Calculated properties

wurtzite AlN with Ga on 4.17% of the cation sites and Lu on 4.17% of the cation sites, stress-free, one quasi-random Al44Ga2Lu2N48 cell, single domain by PBEsol (remark: the same calculation in r2SCAN+rVV10 missed its lab check) => d33 6.7 pm/V, d31 -2.8 pm/V, d15 -3.3 pm/V, d33,f with in-plane substrate clamping, along c 4.83 pm/V
aqueous cleavage of the P-O bond of PO(OH)2-OSi(OH)3 (a cluster model of phosphosilicate glass) by HF with H3O⁺, 3 additional explicit water molecules, 1 M preassociated etchant, associative pathway by ωB97M-V/C-PCM//B3LYP-D4 (remark: this method missed its lab check; the change with temperature is unreliable) => log10 of the Eyring rate constant per bond (s⁻¹) at 80 °C and 1 M preassociated etchant -3.5
Au, Ru–vacancy pair, lowest-energy state along the hop path by RPBE => site-projected magnetic moment at the solute, μ_solute 1.2 μB, defect-induced change in total magnetic moment 1.4 μB
clean NiSi(010) (Pnma setting, b the shortest axis), N atom (in N2; bonded to N) of reacted N2O (split into N2 (on Ni) and O (on Si)), adsorbed at a surface density of 0.89 × 10¹⁴ per cm² by RPBE ΔSCF on r²SCAN+rVV10 geometries (remark: its lab check passed, but had no case like this; the thin slab distorts; the surface is metastable, as it has a lower form; other products may be lower) => N 1s core-level binding energy (CLBE, Fermi-level reference, aligned to one measured peak) 399.14 eV
amorphous oxide with a metal composition of In:Ga:Zn = 2:2:1, O atom (bonded to 1 In, 1 Ga and 1 Zn at 1.83 to 2.18 Å), defect-free, melt-quenched sample 1 by r2SCAN (remark: such values missed their lab check; a learned potential made the glass) => ¹⁷O NMR quadrupolar coupling parameter C_Q -4.64 MHz, EFG tensor asymmetry 0.85
alpha-phase Al2O3 with a clean exposed (0001) plane, ordered monolayer of the sulfonic acid C8H18O3S (R-SO3H → RSO3* + H*, R = octyl, H* on a surface anion), 3.41 × 10¹⁴ molecules/cm², 2 per cell by BEEF-vdW on rev-vdW-DF2 geometries (remark: not checked against measurements) => ΔE_rxn per molecule (vs uncoated surface + gas, negative if favourable) -3.17 eV
an adlayer of atomic F on Si-terminated TiSi(210) (axes b < c < a), 0.97 nm² cell by rev-vdW-DF2 (remark: the surface itself rearranges) => electron work function at a surface coverage of 16.4 nm⁻² 5.50 eV, q_Bader per adsorbate (average, 16.4 nm⁻²) -0.83 e
homogeneous gas reaction in which SiHCl3 and Al(C2H5)3 swap ligands to yield SiHCl2CH2CH3 and Al(C2H5)2Cl by transition-state theory with Eckart tunneling on ωB97M-V//ωB97X-D3(BJ) (remark: not checked against measurements) => base-10 logarithm of the limiting high-pressure rate constant k_∞ in cm³ molecule⁻¹ s⁻¹ at 100 °C -23.9, base-10 logarithm of the limiting high-pressure rate constant k_∞ in cm³ molecule⁻¹ s⁻¹ at 200 °C -22.3, base-10 logarithm of the limiting high-pressure rate constant k_∞ in cm³ molecule⁻¹ s⁻¹ at 300 °C -21.1, base-10 logarithm of the limiting high-pressure rate constant k_∞ in cm³ molecule⁻¹ s⁻¹ at 400 °C -20.3
vapor-phase elimination of atomic O from IrO2H to give Ir(O)H by ωB97M-V//ωB97X-D3(BJ) (remark: not checked against measurements; unsure, as CCSD(T) disagrees) => D_0 5.66 eV
Ir1 Si1 [Pnma], suspended (100)-oriented film, 0.55 nm in thickness,, 6 atomic layers thick, terminated on each side by Si 1.00 Å above the next Ir plane before relaxation, current in the [010] direction at 300 K by RPBE on rescaled r²SCAN geometries (remark: not checked against measurements) => ballistic-limit G/W 3.33 G₀/nm, Sharvin conductance per unit area 0.461 ×10¹⁵ S/m², area-normalized ballistic conductance relative to bulk 0.683, ratio of electrical conductivity to that of the bulk for a common constant relaxation time 0.406
CCCCC adsorbed on the Co/Si-terminated CoSi(100) surface by r²SCAN+rVV10//rev-vdW-DF2 (remark: the same calculation in rev-vdW-DF2 missed its lab check; the slab's lower magnetic state isn't used) => energy of formation from CH4(g) and H2(g) 10.68 eV
YCu2Si2 [I4/mmm], averaged over orientations, single crystal with fully diffuse surfaces by PBEsol + a Boltzmann size-effect model (remark: not checked against measurements; its bulk resistivity comes from a calculation that missed its lab check) => thin-film resistivity at 295 K and 5 nm thickness 23.2 μΩ cm, thin-film resistivity at 295 K and 10 nm thickness 16.5 μΩ cm, thin-film resistivity at 295 K and 20 nm thickness 12.9 μΩ cm, thin-film resistivity at 295 K and 50 nm thickness 10.6 μΩ cm